hydroxylated monoclinic HfO2 (-111) facet with 2.3 terminal OH and 2.3 μ-OH groups per nm², C atom (bonded to N and 3 C; one of 2 alike) of intact adsorbed SiH2(NHtBu)2, coverage 0.76 per nm² / r2SCAN+rVV10 / carbon–nitrogen bond length: 1.50 Å / shortest C–C bond length: 1.52 Å / longest C–C bond length: 1.54 Å / Δz above the uppermost heavy atom of the adsorbate-free surface: 1.8 Å
an SnS-type monolayer of SnSe, at -1% biaxial strain, relaxed from a polar start / DFT (PBEsol) (remark: not checked against measurements; it has no polar well) / VB edge position relative to E_vac on the upper side: -4.038 eV / conduction band minimum relative to the top vacuum level: -3.453 eV
clean Pt(111) surface, full inhibitor layer of pyridine (bound by pyridine → C5H4N* + ½ H2), 1.67 nm² cell, 4.2 molecules per nm² / r2SCAN+rVV10 / widest opening diameter with the most weakly bound molecule removed: 3.1 Å / A_vdW/A_surface, with A_vdW the area covered by the molecules' van der Waals spheres: 0.87 / diameter of the widest gap between adsorbed molecules: 1.8 Å / mean h_top of the molecules, measured from the surface: 5.3 Å
oxygen interstitial defect in a-Ga-Zn-O, Ga/Zn = 1/1, at a site where it rests at charge 0 as a peroxide ion, with O bonded to Ga at 1.94 Å, Zn at 2.05 Å, Zn at 2.06 Å, and O bonded to Zn at 1.95 Å, Zn at 2.33 Å, Zn at 2.41 Å / DD-PBE0 (remark: a learned potential made the glass; not checked against measurements, and a related check on crystals missed; one site in one model) / (2-/0) defect level below the bottom of the conduction band: 1.85 eV / (2-/0) defect level above the top of the valence band: 1.96 eV
the gas-phase dissociation AlH2(NEtMe) → AlH2 + NEtMe / PBE0-D3(BJ)//ωB97X-D3(BJ) (remark: not checked against measurements) / bond dissociation energy (BDE) at 0 K: 3.80 eV
V_O with added N near the a-Al2O3/a-InGaZn4O7 interface, 0.2 Å into the amorphous Al2O3 from interface 1 / HISS (remark: one site in one model; includes a wider rearrangement of the stack; the same calculation in HSE06 missed its lab check) / Fermi level above the amorphous InGaZn4O7 VBM at which charge states +3 and +2 have equal formation energy: 1.15 eV / Fermi level above the amorphous InGaZn4O7 VBM at which charge states +2 and +1 have equal formation energy: 1.86 eV
orthorhombic NiSi (Pnma), cleavage along the (100) plane, MnP-type structure, axes b < a < c, cut between atomic planes 0.87 Å apart, with Ni outermost on one side and Si on the other, reconstructed in a cell of 5.56 × 6.69 Å / r2SCAN+rVV10 on r2SCAN geometries (remark: not checked against measurements; r2SCAN probably overstates the clean faces' magnetism) / relaxed work of separation W_sep for the lowest-energy structure found with r2SCAN (both surfaces combined): 4.63 J/m^2
substitutional Si at the Al site in amorphous Al2O3 between two Ru(0001) electrodes, 2.4 Å from the electrode's outer plane at interface 1, at a site bonded to 3 O + 2 Ru, 10.5×10¹³ per cm² / HSE06 hybrid DFT (remark: one site in one model; run without spin; only its sign was checked against measurements) / ΔΦB,n (> 0 when the effective work function increases): -0.28 eV
4H-SiC (P63mc), B on Si's site next to interstitial O, in its lowest form at each charge / HSE06 hybrid DFT (remark: not checked against measurements) / Ω_rel for q = -1 with EF at the valence-band maximum: 3.1 Å^3 / Ω_rel for q = -1 with EF at the conduction-band minimum: 2.7 Å^3 / slope of defect formation energy vs. (001) biaxial tensile strain, charge state -1, Fermi level at VBM: -129 meV/% / strain derivative of the defect formation energy for uniaxial stress along [100] (tensile strain positive), charge state -1, EF at the VBM, minimum over defect orientations: -115 meV/% / maximum strain derivative of the defect formation energy over orientations, uniaxial tension along [100], charge state -1, Fermi level at the VBM: 78 meV/%
alpha-phase Al2O3 with a clean exposed (0001) plane, ordered monolayer of the amine C10H6F17N (R-NH2 → RNH2*, R = 1H,1H,2H,2H-perfluorodecyl), 2.04 molecules per nm², 2 per cell / optB88-vdW on rev-vdW-DF2 geometries (remark: this kind of calculation missed its lab check; such changes were mostly too negative) / work function shift ΔΦ on coating (vacuum-level step, excluding band bending): -0.87 eV
gas-phase fragmentation [Ta(OH)2]⁺ → [Ta(OH)]⁺ + OH / ωB97M-V//ωB97X-D3(BJ) (remark: not checked against measurements; a ground state's spin is unsure) / 0 K dissociation energy: 5.72 eV
hydrogenated amorphous silicon carbon nitride (SiCN:H) with 39 at.% H (model composition Si36N22C28H54), reaction Si-H + H2O → Si-OH + H2 of one molecule with one Si-H bond, at one 1.49 Å bond picked as typical, with the attacked Si bonded to 1 H and 3 C, and the leaving H to 1 Si, at the transition state / r2SCAN+rVV10 (remark: the glass is a bond-switching model) / Bader effective charge of the Si being attacked: 2.79 e / q_Bader(leaving H): -0.58 e / Bader charge of the molecule-derived O: -1.34 e / AIM charge on the hydrogen atom being transferred: 0.52 e